Computed values

crystal & space group & system & theory & remark & result \\
\hline
Pt-Ni compound Pt$_2$Ni$_3$ & C2/m, no. 12 & - & PBE & - & net magnetization 0.6 Bohr magnetons per atom \\
Ni-Cu-Zn compound Ni$_2$CuZn & Fm-3m, no. 225 & (110) surface plane, 6.0-Å-thick slab & PBEsol & - & electron work function 5.0 eV \\
α-FeSi$_2$ & - & neutral N interstitial (N$_{i}$), 24-site supercell, all Δμ = 0 relative to the elemental phases & PBE & - & defect formation enthalpy ΔH$_f$ 1.4 eV \\
TaNbW2Se8 & P-6m2 & neutral W vacancy, 36-atom cell & LAK & - & average DOS within approximately ±0.4 eV of the Fermi level 0.562 states/eV per atom \\
Au-Ag compound AuAg & R-3m, no. 166 & (10-10) surface plane, 4.2-Å-thick slab & PBE & - & electron work function 4.8 eV \\
nickel indium antimonide Ni$_3$In$_2$Sb$_2$ & C2/m, no. 12 & - & LDA & doubtful: it includes the strain energy of another functional's geometry & formation energy per atom -0.1 eV per atom \\
sodium platinum hydride Na$_2$PtH$_6$ & Fm-3m, no. 225 & (110) surface plane, 5.1-Å-thick slab & TPSS & - & ionisation energy 6.3 eV \\
Mo-Co compound MoCo$_2$ & Fd-3m, no. 227 & - & PBE & - & net magnetization 0.6 Bohr magnetons per atom \\
SnSeS (110) & Imma, no. 74 & 10.8-Å-thick slab & PBE+D3(BJ) & - & ionisation energy 5.8 eV \\
hexagonal diamond Si (10-10) & - & H-terminated 6.6 Å slab & PBE & - & electron affinity χ 3.5 eV \\
ordered In$_{0.5}$Al$_{0.5}$N (11-20) & P3m1, no. 156 & 9.9-Å-thick slab & PBEsol & - & surface energy 1.5 J/m² \\
barium chloride BaCl$_2$ & - & (001) thin film, thickness ≈ 9 Å, I substituted for the outermost Cl & optB88-vdW & - & theoretical lowest direct bandgap 4.261 eV \\
ScGe$_2$SbTe$_5$ & P3m1, no. 156 & Bi-for-Ge substitution (Bi$_{Ge}$) (site 2 of 2), substituted fraction x = 1/8 & rev-vdW-DF2 & - & a-axis lattice constant 4.239 Å; ⟨d$_{NN}$⟩ (dopant site, 6-fold coordination) 3.134 Å; relative change in volume per atom 1.508 % \\
AlIn$_5$P$_5$As & P1, no. 1 & - & PET-OMAD-S (machine-learned potential) & - & formation energy per atom -0.3 eV per atom \\
W3MoO12 & P4mm & neutral W vacancy (site 2 of 3), 32-atom cell, from the pure elements & PBEsol & - & defect formation enthalpy ΔH$_f$ 17.3 eV \\
B20 MnSi & P213 & neutral Mn vacancy, 32-atom cell, Mn-rich & PET-OMat-S (machine-learned potential) & - & defect formation enthalpy ΔH$_f$ 1.9 eV \\
HfZrTa2Te8 & P2/m & Nb substituting for Ta (site 2 of 2), 1 in 4 & PBE & - & average DOS within approximately ±0.4 eV of the Fermi level 0.456 states/eV per atom \\
tantalum molybdenum nitride TaMoN$_2$ & P3m1, no. 156 & (11-20) surface plane, 9.2-Å-thick slab & r2SCAN & - & average DOS within approximately ±0.2 eV of the Fermi level 0.338 states/eV per atom \\
Ge4H & - & sheet, with Br for the outermost H & PBE & - & electron work function 5.4 eV \\
BiSb$_3$Se$_6$ & Cm, no. 8 & - & PBE+D3(BJ) & - & a-axis lattice constant 7.028 Å; unit-cell parameter b 4.053 Å; c-axis lattice parameter 18.88 Å; calculated density 6.521 g/cm3; average distance from each atom to its closest neighbor 2.848 Å; mean bond length at the Bi site for 6-fold coordination 2.953 Å \\
Co-Ir compound CoIr & P4/mmm, no. 123 & - & LDA & - & isotropic aggregate V$_P$ 5.919 km/s; shear sound speed (polycrystalline) 3.366 km/s; Debye temperature from elastic wave velocities 488.4 K \\
Ti$_4$AlCN$_2$ & P3m1, no. 156 & - & AM05 & doubtful: it includes the strain energy of another functional's geometry & formation energy per atom -1.4 eV per atom \\
Cs$_6$Cl$_5$Br & Cmmm, no. 65 & neutral vacancy on the Cl sublattice (V$_{Cl}$) (site 2 of 3), calculated in a cell of 24 atoms & PBEsol & doubtful & theoretical maximum gap around the Fermi energy 3.671 eV; theoretical E$_{LUMO}$ − E$_{HOMO}$ 0.128 eV \\
ordered PtTe$_{0.5}$Se$_{1.5}$ & P2/m, no. 10 & - & PBE+D3(BJ) & - & cell volume per atom 21 Å3/atom \\